{"compound": "Al-terminated θ-CuAl2(001) with 8.3 O atoms per nm², deposited at random and annealed", "system": "mean of 2 samples, 144 Å² surface cell", "method": "r2SCAN + Boltzmann transport", "remark": "this method missed its lab check on pure metals", "surface diffuseness 1 − p (0 = fully specular)": 0.711, "surface-scattering contribution to the resistivity–thickness product per surface, thick-film limit [μΩ cm nm]": 14.15}
{"compound": "pair of neutral Fe and Ir atoms in vacuum", "system": "lowest potential curve found, separated-atom asymptote set to zero", "method": "scalar-relativistic MP2", "remark": "not checked against measurements; lacks spin-orbit coupling, which matters here; less sure, as one determinant describes the pair poorly", "interaction energy at a separation of 2 Å [eV]": -1.588}
{"compound": "ZrO2:In (12.5 cat%) in the monoclinic P21/c phase with compensating V_O on 3.12% of sites", "system": "stress-free, Zr28In4O62 SQS supercell, one configuration", "method": "DFT (LDA)", "remark": "not checked against measurements", "ε∞ (mean)": 5.14}
{"compound": "Bi-substituted polar orthorhombic ZrO2 with Bi on 12.5% of cation sites and 3.12% of the O sites vacant to compensate it", "system": "zero stress, one Zr28Bi4O62 SQS supercell, best unconstrained minimum-energy path found for switching 32 f.u.", "method": "r2SCAN+rVV10", "remark": "not checked against measurements", "polarization switching barrier [meV per formula unit]": 62.5}
{"compound": "GeH(NH2) + NH2⁺ product channel in the gas-phase dissociation of GeH(NH2)2⁺", "method": "ωB97M-V//ωB97X-D3(BJ)", "remark": "not checked against measurements", "D(0 K) [eV]": 6.65}
{"compound": "Ti5Si3", "space_group": "P6_3/mcm, no. 193", "system": "Cu in solid solution, chemical-potential range limited by precipitation of the pure elements or by vacancies forming spontaneously, without other compounds as competing phases", "method": "PBEsol on r2SCAN geometries", "remark": "the same calculation in r2SCAN missed its lab check", "equilibrium activation energy Q for diffusion via Ti vacancies in the Ti-rich limit, measured from its lowest-energy site [eV]": 6.93, "equilibrium activation energy Q for diffusion via Ti vacancies in the Si-rich limit, measured from its lowest-energy site [eV]": 3.98}
{"compound": "the gas-phase dissociative ionization e⁻ + TiF4(py) → TiF3(py) + F⁺ + 2 e⁻", "system": "py: pyridine", "method": "PBE0-D3(BJ)//ωB97X-D3(BJ)", "remark": "not checked against measurements", "thermodynamic threshold energy at 0 K [eV]": 22.62}
{"compound": "Si0.5Ge0.5(100)-(2×1), with one H on each dimer atom", "system": "etch step (*Ge)2(*SiH)GeF + HF(g) + H2O(g) → (*Ge)(*SiH)GeF2 + *GeH + H2O(g) (HF breaking the Ge-Ge back bond, with H2O as the proton's relay), 1.22 nm² cell", "method": "transition-state theory on RPBE//r2SCAN+rVV10", "remark": "r2SCAN+rVV10 missed its lab check on barriers; one random arrangement of the alloy", "log10 of the surface reaction rate constant in s⁻¹ at 25 °C, from the adsorbed state": -16.5, "log10 of the surface reaction rate constant in s⁻¹ at 250 °C, from the adsorbed state": -4.4, "log10 of the surface reaction rate constant in s⁻¹ at 600 °C, from the adsorbed state": 2.0}